Simulation summary

* monoclinic KCeAgTe3 [P21/m, no. 11]: HSE06 calculated min. direct gap 0.81 eV, calculated band gap in the presence of spin-orbit coupling 0.60 eV, calculated Eg^dir (with SOC) 0.65 eV
* BP4S3Br3 [P21/m]: HSE06 calculated min. direct gap 3.53 eV, calculated band gap in the presence of spin-orbit coupling 3.50 eV
* CuAu-ordered GaAlN2 [P-4m2]: GW (G0W0 from r2SCAN) calculated min. direct gap 4.67 eV, quasiparticle weight at the valence band maximum 0.79, quasiparticle weight at the conduction band minimum 0.83, calculated band gap in the presence of spin-orbit coupling 4.67 eV, calculated Eg^dir (with SOC) 4.67 eV
* tetragonal Na2NdHoO4 [I-4m2, no. 119]: r2SCAN (remark: 4f levels left out) calculated min. direct gap 4.47 eV
* monoclinic lithium tetrachloroaurate (LiAuCl4) [C2/c, no. 15]: HSE06 calculated min. direct gap 3.15 eV, calculated band gap in the presence of spin-orbit coupling 3.08 eV, calculated Eg^dir (with SOC) 3.15 eV
* orthorhombic RbSnO(AsO4) [Pna21, no. 33]: HSE06 calculated min. direct gap 4.21 eV, calculated band gap in the presence of spin-orbit coupling 4.21 eV, calculated Eg^dir (with SOC) 4.21 eV
* monoclinic C21H17NO [P21, no. 4]: HSE06 calculated min. direct gap 3.85 eV, calculated band gap in the presence of spin-orbit coupling 3.67 eV
* trigonal Cs3Sr2CaCl9 [P-3m1, no. 164]: HSE06 calculated min. direct gap 6.65 eV, calculated band gap in the presence of spin-orbit coupling 6.52 eV
* monoclinic CaSnI4 [P2/m, no. 10]: HSE06 calculated min. direct gap 3.14 eV, calculated band gap in the presence of spin-orbit coupling 2.83 eV, calculated Eg^dir (with SOC) 2.95 eV
* orthorhombic CuHgPdO4 [Imma, no. 74]: r2SCAN+U calculated min. direct gap 1.00 eV, calculated band gap in the presence of spin-orbit coupling 0.69 eV
* rhombohedral ZnAl4As4Se [R3m, no. 160]: GW (G0W0 from r2SCAN) calculated min. direct gap 2.71 eV, quasiparticle weight at the valence band maximum 0.78, quasiparticle weight at the conduction band minimum 0.80, calculated band gap in the presence of spin-orbit coupling 2.37 eV, calculated Eg^dir (with SOC) 2.61 eV
* hexagonal Ce2N2Se [P63/mmc, no. 194]: r2SCAN calculated min. direct gap 1.14 eV